{"compound": "amorphous InGaZnO4 of low density (5.53 g/cm³)", "system": "O atom (bonded to 3 Ga; 3.63 Å from the defect) at interstitial H (charge +1; as a hydroxyl; nearest metals Ga at 2.4 Å, Ga at 2.6 Å, Zn at 2.6 Å, Zn at 2.9 Å and Ga at 3.0 Å)", "method": "r²SCAN", "remark": "not checked against measurements; a learned potential made the glass; without the cell's charged background, about 0.2 eV higher per unit of positive charge; with the core hole its sign may differ", "initial-state O 1s binding energy relative to the average for oxygen in the defect-free film [eV]": 0.98, "O 1s BE shift (initial state only, same atom, defective minus pristine) [eV]": 0.12}